Relaxed structures from a DFT study of C on Si's site near the interface of nitrided SiO2 on the polar faces of 4H-SiC

They can include metastable forms and reference structures, such as a clean host or a free molecule. Learned potentials proposed many of the starting structures, and made any amorphous part.

A periodic cell (C84H3N13O62Si121), relaxed in HSE06:
283
Lattice="11.0972 0 0 -0.4268 11.089 0 -0.4669 -0.38 26.8402" pbc="T T T"
C 7.845 0.553 0.622
C 10.05 2.815 0.613
C 2.034 2.014 0.74
C 6.308 6.468 0.745
C 3.236 7.221 0.708
C 0.159 7.869 0.689
N 7.044 3.532 0.939
C 1.151 4.995 0.851
N 8.322 8.71 0.948
N 5.351 9.489 0.92
N 10.509 10.893 0.885
N 4.937 1.312 0.962
N 4.146 4.224 0.996
N 9.206 5.757 1.003
N 2.409 10.181 0.961
Si 9.668 1.033 1.241
Si 4.976 7.78 1.308
Si 1.945 8.483 1.349
Si 10.002 9.216 1.3
Si 1.545 0.265 1.352
Si 6.607 1.832 1.355
Si 3.724 2.535 1.421
Si 0.7 3.255 1.36
Si 8.737 4.05 1.355
Si 5.803 4.717 1.417
Si 2.889 5.449 1.433
Si 8.008 7.004 1.429
Si 7.039 9.89 1.365
Si 4.089 10.691 1.398
Si -0.21 6.184 1.475
C 1.538 0.326 3.245
C 9.633 1.07 3.171
C 6.664 1.801 3.247
C 0.686 3.271 3.246
C 8.801 4.014 3.248
C 4.953 7.708 3.219
C 1.953 8.441 3.242
C 10.092 9.182 3.215
C 7.081 9.952 3.248
C 3.677 2.541 3.293
C 5.823 4.773 3.29
C 2.836 5.506 3.298
C -0.161 6.229 3.323
C 7.945 6.991 3.297
C 4.099 10.676 3.277
Si 8.804 10.43 3.848
Si 6.233 0.088 3.9
Si 3.245 0.817 3.905
Si 0.25 1.548 3.859
Si 8.37 2.293 3.868
Si 5.394 3.041 3.908
Si 2.399 3.773 3.903
Si 10.503 4.499 3.902
Si 7.529 5.26 3.906
Si 4.545 6 3.908
Si 1.55 6.732 3.914
Si 9.655 7.483 3.912
Si 6.659 8.222 3.892
Si 3.671 8.947 3.88
Si 0.686 9.688 3.877
C 6.244 0.097 5.794
C 3.258 0.83 5.795
C 0.266 1.564 5.76
C 8.383 2.306 5.769
C 5.403 3.054 5.793
C 2.407 3.79 5.789
C 10.516 4.522 5.787
C 7.531 5.273 5.792
C 4.55 6.015 5.795
C 1.557 6.748 5.801
C 9.659 7.495 5.796
C 6.664 8.231 5.789
C 3.682 8.958 5.784
C 0.699 9.695 5.774
C 8.809 10.438 5.753
Si 1.549 0.332 6.394
Si 9.661 1.07 6.385
Si 6.68 1.821 6.414
Si 3.696 2.562 6.407
Si 0.701 3.292 6.399
Si 8.805 4.038 6.397
Si 5.826 4.782 6.421
Si 2.845 5.519 6.412
Si -0.158 6.26 6.404
Si 7.953 7.001 6.418
Si 4.964 7.737 6.426
Si 1.978 8.472 6.425
Si 10.091 9.218 6.41
Si 7.101 9.956 6.407
Si 4.11 10.688 6.419
C 1.563 0.339 8.275
C 9.669 1.077 8.266
C 6.686 1.837 8.304
C 3.712 2.579 8.287
C 0.715 3.309 8.284
C 8.807 4.061 8.272
C 5.829 4.796 8.31
C 2.858 5.534 8.293
C -0.153 6.279 8.282
C 7.961 7.014 8.312
C 4.97 7.747 8.316
C 1.985 8.483 8.323
C 10.099 9.232 8.303
C 7.106 9.966 8.301
C 4.118 10.699 8.314
Si 7.966 0.605 8.928
Si 4.977 1.343 8.936
Si 2.016 2.054 8.884
Si 10.074 2.813 8.858
Si 7.112 3.569 8.932
Si 4.126 4.303 8.95
Si 1.145 5.071 8.887
Si 9.25 5.779 8.929
Si 6.254 6.521 8.948
Si 0.273 7.994 8.949
Si 8.394 8.746 8.936
Si 5.4 9.469 8.947
Si -0.562 10.959 8.928
Si 3.267 7.252 8.96
Si 2.409 10.21 8.955
C 2.037 2.057 10.747
C 10.075 2.827 10.706
C 1.155 5.099 10.75
C -0.117 -0.109 10.83
C 7.975 0.624 10.824
C 4.979 1.356 10.832
C 7.127 3.589 10.827
C 9.264 5.793 10.831
C 6.267 6.534 10.846
C 8.405 8.769 10.83
C 5.402 9.47 10.848
C 4.137 4.32 10.862
C 3.268 7.258 10.869
C 0.27 8.004 10.858
C 2.412 10.217 10.867
Si 0.723 3.325 11.141
Si 9.701 1.134 11.419
Si 6.687 1.866 11.435
Si 8.857 4.06 11.428
Si 7.985 7.041 11.44
Si 7.109 9.991 11.449
Si 1.582 0.387 11.502
Si 3.696 2.594 11.467
Si 5.858 4.814 11.487
Si 2.834 5.532 11.5
Si -0.129 6.268 11.494
Si 4.975 7.74 11.5
Si 1.974 8.485 11.492
Si 10.113 9.271 11.47
Si 4.131 10.717 11.463
C 0.733 3.333 12.865
C 9.727 1.173 13.308
C 6.677 1.893 13.304
C 8.902 4.062 13.341
C 8.005 7.069 13.307
C 7.109 10.012 13.334
C 3.689 2.621 13.382
C 5.909 4.84 13.407
C 2.82 5.505 13.446
C 4.964 7.721 13.425
C 1.964 8.489 13.38
C 10.12 9.319 13.377
C 4.139 10.715 13.355
C 1.594 0.424 13.493
C -0.129 6.258 13.457
Si 6.261 0.169 13.944
Si 0.353 1.844 13.884
Si 8.41 2.368 13.884
Si 2.204 3.738 13.89
Si -0.377 4.386 13.892
Si 7.674 5.344 13.933
Si 3.681 8.987 13.935
Si 8.811 10.557 13.918
Si 3.343 0.897 14.01
Si 5.425 3.143 14.011
Si 9.685 7.601 13.971
Si 6.698 8.27 13.968
Si 4.55 5.961 14.079
Si 1.566 6.745 14.107
Si 0.722 9.755 14.077
C 0.718 3.302 15.18
H 6.716 8.271 15.448
O 8.418 2.221 15.517
O 7.991 5.484 15.545
O 3.676 0.989 15.628
O 3.485 8.96 15.557
O 8.587 10.75 15.552
N 6.339 0.438 15.688
O 4.549 5.671 15.722
N 9.532 7.828 15.687
N 5.398 3.14 15.786
N 0.746 9.472 15.831
N 1.637 6.833 15.89
Si 7.973 0.787 16.143
Si 5.089 1.488 16.296
H 0.695 3.274 16.267
Si 2.139 8.478 16.324
Si 8.999 6.377 16.445
Si -0.609 8.847 16.736
Si 5.064 4.538 16.797
O 10.361 5.506 16.757
Si 0.617 6.317 17.214
O 8.092 0.944 17.707
O 8.219 6.879 17.738
O 0.067 7.758 17.744
O 6.121 5.356 17.752
O 2.636 8.498 17.848
O 4.947 1.502 17.906
O 9.826 9.763 17.908
O 4.083 3.935 17.983
Si 6.86 6.563 18.538
O 1.174 5.737 18.646
O 5.972 7.901 18.725
Si 4.082 2.536 18.824
O 0.245 0.765 18.91
O 2.551 2.033 18.927
O 5.968 10.559 19.104
Si 7.641 0.494 19.169
Si 9.989 10.573 19.305
Si 2.525 8.95 19.384
O 2.029 10.485 19.372
Si 1.726 0.828 19.577
Si 5.59 9.111 19.741
O 8.928 -0.216 19.822
O 7.392 1.858 19.978
O 7.419 6.204 20.005
O 4.006 8.959 20.046
Si 0.722 6.484 20.056
O 10.176 6.455 20.124
O 1.512 7.918 20.134
O 4.676 2.505 20.328
O 8.852 4.12 20.363
Si 8.822 5.719 20.65
O -0.424 10.014 20.71
Si 7.981 2.935 21.031
O 6.466 9.084 21.09
O 1.507 1.013 21.178
O 1.174 5.703 21.411
Si 5.276 2.594 21.835
O 6.632 3.488 21.761
Si 0.68 -0.184 21.916
O 8.99 2.227 22.052
O 8.649 5.973 22.227
O 5.735 1.225 22.606
Si 6.938 9.547 22.564
O 8.206 -0.163 22.712
O 4.115 3.192 22.753
O 1.318 10.075 22.817
O -0.398 0.443 22.931
Si 1.318 5.737 23.018
Si 9.214 1.039 23.107
O 7.78 8.311 23.105
Si 7.844 6.737 23.385
O 5.573 9.813 23.388
O 1.942 4.343 23.517
O 2.338 6.903 23.477
O 6.393 6.052 23.6
Si 5.492 0.178 23.822
O -0.064 5.981 23.801
O 3.909 0.109 24.011
Si 3.325 3.72 24.041
Si 2.105 10.391 24.197
O 9.044 1.775 24.573
O 4.302 4.808 24.724
Si 5.339 6.038 24.812
O 8.655 6.606 24.756
O 4.537 7.443 24.788
Si 2.93 7.523 24.835
O 2.423 9.028 24.969
O 1.629 0.235 25.141
O 2.926 2.573 25.119
Si 10.068 5.955 25.097
O 0.326 2.486 25.228
O 6.231 0.573 25.294
O 9.735 4.37 25.377
O 7.566 10.267 25.4
Si 9.875 2.762 25.589
Si 1.658 1.74 25.717
C 7.249 -0.062 25.951
O 2.494 6.661 26.144
O 6.153 5.943 26.199
O -0.329 7.013 26.155
H 0.73 4.656 26.602

A periodic cell (C84H3N13O62Si121, charge -1, net moment 1 μB), relaxed in HSE06:
283
Lattice="11.0972 0 0 -0.4268 11.089 0 -0.4669 -0.38 26.8402" pbc="T T T"
C 2.094 1.992 0.748
C 10.105 2.806 0.664
C 3.298 7.224 0.725
C 0.208 7.852 0.707
C 7.978 0.535 0.809
C 6.345 6.453 0.77
C 1.207 4.979 0.863
N 8.385 8.699 0.948
N 5.408 9.478 0.939
N 10.566 10.877 0.915
N 5.019 1.289 0.966
N 7.111 3.513 1.012
N 4.21 4.205 1.002
N 9.259 5.746 1.018
N 2.461 10.164 0.968
Si 9.667 1.008 1.287
Si 5.039 7.787 1.337
Si 10.05 9.21 1.317
Si 7.119 9.954 1.348
Si 1.589 0.245 1.369
Si 6.748 1.754 1.368
Si 3.803 2.506 1.422
Si 0.751 3.236 1.377
Si 8.788 4.03 1.385
Si 5.87 4.689 1.446
Si 2.951 5.436 1.43
Si 8.059 7.004 1.43
Si 1.997 8.473 1.361
Si 4.159 10.679 1.399
Si -0.159 6.168 1.488
C 9.719 1.065 3.238
C 5 7.698 3.245
C 10.139 9.169 3.236
C 1.596 0.315 3.266
C 6.707 1.795 3.292
C 3.732 2.528 3.302
C 0.745 3.259 3.267
C 8.856 4.003 3.28
C 5.869 4.762 3.319
C 2.888 5.496 3.302
C -0.111 6.216 3.339
C 7.989 6.976 3.307
C 2 8.431 3.257
C 7.13 9.916 3.279
C 4.152 10.665 3.288
Si 6.295 0.072 3.906
Si 3.301 0.804 3.911
Si 0.308 1.537 3.889
Si 8.423 2.272 3.886
Si 5.449 3.023 3.924
Si 2.454 3.761 3.905
Si 10.555 4.484 3.915
Si 7.579 5.246 3.917
Si 4.593 5.991 3.918
Si 1.598 6.721 3.917
Si 9.698 7.472 3.917
Si 6.709 8.214 3.908
Si 3.721 8.94 3.887
Si 0.731 9.679 3.886
Si 8.845 10.424 3.861
C 6.286 0.083 5.812
C 3.304 0.822 5.808
C 0.321 1.558 5.792
C 8.427 2.297 5.794
C 5.442 3.046 5.815
C 2.453 3.783 5.799
C 10.562 4.512 5.805
C 7.574 5.263 5.809
C 4.589 6.006 5.809
C 1.599 6.739 5.811
C 9.7 7.484 5.808
C 6.705 8.213 5.812
C 3.723 8.95 5.797
C 0.741 9.687 5.79
C 8.852 10.427 5.776
Si 1.596 0.323 6.404
Si 9.706 1.06 6.393
Si 6.721 1.81 6.418
Si 3.738 2.554 6.412
Si 0.748 3.284 6.409
Si 8.847 4.027 6.404
Si 5.866 4.773 6.425
Si 2.885 5.511 6.415
Si -0.117 6.251 6.408
Si 7.992 6.99 6.426
Si 5.004 7.728 6.431
Si 2.019 8.464 6.428
Si 10.13 9.208 6.416
Si 7.142 9.944 6.412
Si 4.154 10.679 6.423
C 1.599 0.329 8.29
C 9.705 1.069 8.28
C 6.72 1.828 8.315
C 3.744 2.571 8.298
C 0.751 3.303 8.298
C 8.843 4.054 8.283
C 5.863 4.79 8.319
C 2.89 5.527 8.301
C -0.119 6.272 8.291
C 7.997 7.006 8.323
C 5.002 7.741 8.326
C 2.018 8.475 8.332
C 10.134 9.223 8.316
C 7.141 9.957 8.313
C 4.151 10.691 8.324
Si 8.001 0.597 8.931
Si 5.01 1.335 8.937
Si 2.048 2.046 8.888
Si 10.108 2.805 8.862
Si 7.146 3.561 8.931
Si 4.158 4.296 8.947
Si 1.177 5.064 8.889
Si 9.284 5.772 8.932
Si 6.288 6.516 8.947
Si 8.427 8.739 8.941
Si 5.434 9.464 8.948
Si -0.528 10.95 8.933
Si 3.299 7.246 8.961
Si 0.305 7.987 8.953
Si 2.443 10.202 8.959
C 10.101 2.82 10.713
C -0.092 -0.116 10.841
C 8.003 0.618 10.831
C 5.005 1.35 10.836
C 2.06 2.05 10.754
C 7.154 3.583 10.827
C 1.179 5.093 10.754
C 9.289 5.788 10.837
C 6.292 6.533 10.845
C 8.431 8.764 10.84
C 4.161 4.316 10.86
C 3.292 7.254 10.872
C 0.294 7.999 10.867
C 5.428 9.47 10.851
C 2.437 10.21 10.877
Si 0.747 3.319 11.14
Si 9.726 1.129 11.422
Si 6.713 1.861 11.43
Si 8.882 4.054 11.426
Si 8.008 7.036 11.437
Si 1.605 0.38 11.504
Si 3.72 2.589 11.459
Si 5.883 4.811 11.47
Si 2.856 5.527 11.492
Si -0.106 6.262 11.494
Si 5 7.742 11.489
Si 1.997 8.479 11.496
Si 10.136 9.265 11.476
Si 7.133 9.987 11.45
Si 4.155 10.712 11.463
C 0.751 3.328 12.866
C 9.746 1.17 13.316
C 6.697 1.89 13.3
C 8.92 4.058 13.341
C 8.019 7.063 13.307
C 7.124 10.012 13.34
C 3.707 2.619 13.371
C 5.925 4.842 13.382
C 2.835 5.504 13.436
C 4.981 7.73 13.41
C 1.977 8.483 13.388
C 10.133 9.313 13.389
C 4.153 10.712 13.36
C 1.609 0.419 13.499
C -0.114 6.252 13.458
Si 6.272 0.171 13.943
Si 0.372 1.841 13.887
Si 8.427 2.366 13.884
Si 2.224 3.737 13.884
Si -0.36 4.382 13.89
Si 7.685 5.336 13.92
Si 3.693 8.984 13.938
Si 8.823 10.556 13.925
Si 3.355 0.897 14
Si 5.443 3.147 13.982
Si 4.569 5.976 14.029
Si 9.696 7.591 13.97
Si 6.713 8.268 13.964
Si 1.578 6.736 14.106
Si 0.735 9.749 14.084
C 0.739 3.302 15.181
H 6.723 8.264 15.445
O 8.429 2.225 15.519
O 7.979 5.462 15.538
O 3.676 1.004 15.619
O 3.487 8.948 15.561
O 8.581 10.756 15.558
N 6.333 0.456 15.689
N 5.414 3.164 15.749
O 4.581 5.738 15.671
N 9.527 7.807 15.687
N 0.748 9.457 15.843
N 1.629 6.815 15.894
Si 7.968 0.795 16.142
Si 5.086 1.522 16.274
H 0.72 3.278 16.268
Si 2.143 8.454 16.326
Si 8.978 6.359 16.441
Si 5.006 4.569 16.72
Si -0.621 8.829 16.73
O 10.343 5.499 16.774
Si 0.605 6.309 17.223
O 8.056 0.952 17.708
O 3.834 3.983 17.718
O 8.154 6.844 17.713
O 6.014 5.323 17.781
O 0.062 7.757 17.751
O 2.657 8.432 17.848
O 4.884 1.598 17.88
O 9.744 9.726 17.878
Si 6.804 6.531 18.528
Si 3.911 2.657 18.655
O 1.149 5.725 18.659
O 5.954 7.896 18.727
O 0.196 0.711 18.884
O 2.458 1.997 18.887
O 5.932 10.572 19.127
Si 7.589 0.533 19.174
O 2.008 10.441 19.298
Si 9.909 10.539 19.268
Si 2.522 8.913 19.373
Si 1.68 0.76 19.545
Si 5.585 9.105 19.75
O 8.876 -0.181 19.824
O 7.352 1.922 19.943
O 7.379 6.149 19.978
O 4.521 2.993 20.092
O 10.144 6.439 20.114
Si 0.693 6.471 20.072
O 1.505 7.898 20.136
O 3.998 8.953 20.059
O 8.821 4.138 20.547
O -0.518 9.922 20.642
Si 8.779 5.757 20.69
Si 7.861 2.954 21.086
O 6.499 9.046 21.085
O 1.469 0.869 21.154
O 1.133 5.701 21.431
Si 5.057 2.739 21.581
O 6.474 3.514 21.722
Si 0.541 -0.277 21.867
O 5.316 1.151 21.875
O 8.728 2.192 22.181
O 8.598 6.21 22.215
O 3.944 3.218 22.62
Si 6.769 9.54 22.607
O 10.564 0.451 22.801
O 8.087 -0.226 22.883
O 1.006 9.89 22.851
Si 1.26 5.742 23.048
Si 5.097 0.302 23.232
Si 9.104 1.001 23.183
O 5.302 9.928 23.172
O 7.444 8.319 23.361
O 3.545 0.177 23.504
Si 7.756 6.746 23.47
O 2.277 6.909 23.5
O 1.852 4.337 23.554
O 6.393 5.898 23.625
O -0.136 5.987 23.795
Si 3.255 3.692 24
Si 1.94 10.347 24.096
O 5.918 1.068 24.472
C 5.952 2.38 24.538
O 9.094 1.668 24.662
O 4.214 4.788 24.682
O 4.563 7.397 24.676
Si 5.309 5.961 24.812
O 8.633 6.603 24.795
Si 2.968 7.546 24.808
O 2.545 9.089 24.866
O 6.729 3.095 25.05
O 1.584 0.189 25.138
O 2.915 2.506 25.053
Si 10.042 5.927 25.131
O 0.335 2.47 25.259
O 9.735 4.333 25.377
Si 9.88 2.723 25.649
Si 1.657 1.699 25.725
O 2.546 6.74 26.149
O 6.094 5.917 26.207
O -0.314 6.985 26.165
H 0.768 4.634 26.612

A periodic cell (C84H3N13O62Si121, charge -1, net moment 1 μB), relaxed in HSE06:
283
Lattice="11.0972 0 0 -0.4268 11.089 0 -0.4669 -0.38 26.8402" pbc="T T T"
C 2.018 2.023 0.731
C 3.285 7.261 0.722
C 0.199 7.906 0.724
C 7.952 0.568 0.832
C 10.071 2.876 0.752
C 6.326 6.471 0.795
C 1.198 5.012 0.894
N 5.388 9.507 0.945
N 10.53 10.914 0.934
N 4.987 1.319 0.965
N 7.085 3.546 1.002
N 4.184 4.234 1.007
N 9.233 5.777 1.044
N 8.363 8.726 0.963
N 2.433 10.202 0.975
Si 9.639 1.048 1.317
Si 5.021 7.815 1.344
Si 10.025 9.245 1.335
Si 1.55 0.277 1.379
Si 6.714 1.788 1.371
Si 3.758 2.534 1.397
Si 0.721 3.276 1.42
Si 8.75 4.075 1.438
Si 2.936 5.47 1.442
Si 1.981 8.511 1.371
Si 7.097 9.981 1.36
Si 4.133 10.709 1.401
Si 5.841 4.713 1.461
Si -0.179 6.204 1.496
Si 8.036 7.034 1.451
C 1.569 0.341 3.276
C 9.693 1.093 3.259
C 6.68 1.822 3.296
C 3.698 2.55 3.291
C 0.722 3.288 3.297
C 8.821 4.035 3.316
C 5.843 4.782 3.332
C 2.87 5.525 3.314
C -0.133 6.246 3.348
C 7.966 7.002 3.326
C 4.981 7.723 3.253
C 1.983 8.457 3.265
C 10.115 9.196 3.251
C 7.107 9.941 3.289
C 4.129 10.69 3.292
Si 6.27 0.097 3.911
Si 3.276 0.828 3.913
Si 0.284 1.562 3.906
Si 8.393 2.297 3.903
Si 5.416 3.044 3.927
Si 2.434 3.787 3.916
Si 10.53 4.514 3.933
Si 7.548 5.275 3.94
Si 4.572 6.016 3.929
Si 1.579 6.746 3.926
Si 9.676 7.497 3.931
Si 6.687 8.24 3.92
Si 3.701 8.965 3.895
Si 0.71 9.702 3.895
Si 8.821 10.448 3.875
C 6.265 0.101 5.817
C 3.282 0.84 5.811
C 0.298 1.575 5.804
C 8.403 2.314 5.807
C 5.417 3.063 5.819
C 2.433 3.801 5.808
C 10.539 4.532 5.818
C 7.548 5.283 5.826
C 4.569 6.025 5.818
C 1.578 6.757 5.818
C 9.679 7.501 5.819
C 6.684 8.232 5.822
C 3.703 8.968 5.803
C 0.72 9.704 5.796
C 8.83 10.444 5.787
Si 1.575 0.339 6.41
Si 9.684 1.077 6.403
Si 6.697 1.827 6.426
Si 3.716 2.569 6.42
Si 0.727 3.301 6.417
Si 8.824 4.045 6.414
Si 5.842 4.788 6.434
Si 2.865 5.528 6.423
Si -0.137 6.268 6.418
Si 7.971 7.008 6.437
Si 4.983 7.745 6.439
Si 1.999 8.481 6.434
Si 10.109 9.225 6.424
Si 7.12 9.961 6.42
Si 4.133 10.697 6.427
C 1.579 0.339 8.294
C 9.685 1.079 8.287
C 6.7 1.838 8.321
C 3.724 2.58 8.303
C 0.731 3.313 8.305
C 8.823 4.064 8.292
C 5.842 4.798 8.326
C 2.871 5.536 8.306
C -0.138 6.282 8.299
C 7.978 7.016 8.331
C 4.983 7.751 8.331
C 1.999 8.485 8.336
C 10.115 9.234 8.321
C 7.121 9.968 8.319
C 4.131 10.702 8.327
Si 7.981 0.606 8.936
Si 4.99 1.344 8.942
Si 2.029 2.054 8.892
Si 10.088 2.814 8.869
Si 7.127 3.57 8.938
Si 1.159 5.072 8.895
Si 9.264 5.78 8.938
Si 8.408 8.748 8.945
Si -0.548 10.96 8.938
Si 4.138 4.304 8.953
Si 6.268 6.523 8.951
Si 3.28 7.254 8.964
Si 0.286 7.996 8.957
Si 5.414 9.472 8.952
Si 2.424 10.211 8.961
C 10.084 2.821 10.719
C -0.109 -0.113 10.844
C 7.986 0.619 10.834
C 4.988 1.352 10.839
C 2.043 2.052 10.756
C 7.137 3.584 10.833
C 1.163 5.094 10.758
C 9.271 5.787 10.842
C 6.274 6.533 10.847
C 8.413 8.765 10.84
C 4.144 4.315 10.864
C 3.276 7.254 10.872
C 0.277 8 10.867
C 5.409 9.471 10.852
C 2.419 10.213 10.875
Si 0.73 3.32 11.144
Si 9.708 1.13 11.428
Si 6.697 1.861 11.433
Si 8.865 4.052 11.434
Si 7.99 7.035 11.437
Si 7.116 9.987 11.45
Si 1.588 0.382 11.505
Si 3.702 2.588 11.462
Si 5.866 4.811 11.474
Si 2.842 5.527 11.494
Si -0.122 6.262 11.493
Si 4.984 7.74 11.49
Si 1.981 8.48 11.49
Si 10.118 9.266 11.473
Si 4.136 10.714 11.461
C 0.735 3.323 12.869
C 9.73 1.165 13.324
C 6.683 1.882 13.301
C 8.002 7.056 13.304
C 7.108 10.005 13.336
C 3.69 2.61 13.373
C 8.905 4.048 13.351
C 5.911 4.832 13.386
C 2.825 5.496 13.435
C 4.969 7.721 13.409
C 1.966 8.478 13.377
C 10.116 9.307 13.381
C 4.135 10.708 13.354
C 1.594 0.414 13.497
C -0.128 6.245 13.451
Si 6.253 0.161 13.934
Si 0.358 1.835 13.889
Si 8.41 2.355 13.9
Si 2.21 3.73 13.885
Si -0.373 4.375 13.895
Si 7.67 5.33 13.921
Si 3.683 8.978 13.925
Si 8.807 10.547 13.924
Si 3.339 0.889 14.007
Si 5.427 3.132 13.977
Si 4.558 5.966 14.038
Si 9.681 7.583 13.958
Si 6.7 8.261 13.963
Si 1.566 6.728 14.089
Si 0.719 9.742 14.065
C 0.729 3.294 15.183
H 6.71 8.259 15.444
O 8.403 2.194 15.536
O 7.97 5.46 15.536
O 3.485 8.941 15.548
O 3.659 0.989 15.63
O 8.562 10.731 15.558
N 6.307 0.426 15.676
N 5.398 3.132 15.739
O 4.581 5.714 15.68
N 9.513 7.794 15.672
N 0.738 9.439 15.813
N 1.63 6.803 15.87
Si 7.937 0.757 16.146
Si 5.077 1.497 16.279
H 0.712 3.266 16.27
Si 2.129 8.448 16.286
Si 8.988 6.342 16.432
Si 5.039 4.535 16.711
O 10.354 5.467 16.726
Si -0.617 8.802 16.703
Si 0.608 6.281 17.189
O 7.964 0.871 17.713
O 6.123 5.222 17.721
O 8.203 6.816 17.733
O 0.033 7.711 17.724
O 3.917 3.989 17.781
O 2.591 8.459 17.812
O 4.929 1.579 17.895
O 9.806 9.725 17.852
Si 6.859 6.418 18.52
O 1.158 5.705 18.625
Si 3.993 2.655 18.701
O 5.935 7.735 18.699
O 0.275 0.731 18.787
O 2.512 2.045 18.844
Si 7.628 0.418 19.204
Si 10.033 10.547 19.224
Si 2.464 8.923 19.337
O 6.038 10.382 19.261
O 2.063 10.489 19.318
Si 1.729 0.82 19.496
Si 5.529 8.91 19.743
O 9.009 -0.172 19.757
O 7.354 1.798 19.983
O 7.423 5.954 19.951
Si 0.68 6.454 20.027
O 3.938 8.86 19.982
O 10.138 6.314 20.11
O 1.422 7.918 20.076
O 4.558 2.915 20.179
O 8.897 3.96 20.646
O -0.331 9.961 20.588
Si 8.805 5.586 20.709
O 1.473 1.017 21.092
Si 7.914 2.774 21.151
O 6.213 8.589 21.158
O 1.184 5.751 21.395
Si 5.121 2.657 21.669
Si 0.757 -0.256 21.825
O 6.56 3.401 21.794
O 5.379 1.08 21.969
O 7.876 10.355 22.13
O 8.763 1.881 22.187
O 8.6 6.05 22.229
Si 6.757 9.266 22.507
O 1.479 10.134 22.732
O 10.669 0.194 22.809
O 4.048 3.133 22.763
Si 9.09 0.459 22.859
Si 1.318 5.826 23.003
O 5.594 10.011 23.33
O 7.397 8.121 23.39
Si 5.486 0.427 23.457
O 1.89 4.402 23.462
Si 7.765 6.569 23.495
O 2.35 6.969 23.469
O 6.427 5.689 23.696
O -0.066 6.129 23.762
O 3.979 0.324 24.003
Si 3.214 3.692 24.025
Si 2.238 10.482 24.142
O 6.468 1.409 24.339
O 8.555 0.427 24.404
O 4.626 7.329 24.649
O 4.205 4.714 24.778
Si 5.318 5.876 24.848
O 8.669 6.516 24.807
Si 3.04 7.573 24.796
C 7.717 1.366 24.913
O 2.686 9.126 24.859
O 8.32 2.592 24.983
O 1.643 0.19 25.089
O 2.641 2.604 25.071
Si 10.157 6.046 25.124
O -0.027 2.152 25.211
O 10.044 4.473 25.498
Si 1.455 1.677 25.696
Si 9.739 2.903 25.779
O 2.572 6.783 26.137
O 6.103 5.882 26.244
O -0.285 7.132 26.16
H 0.768 4.653 26.646
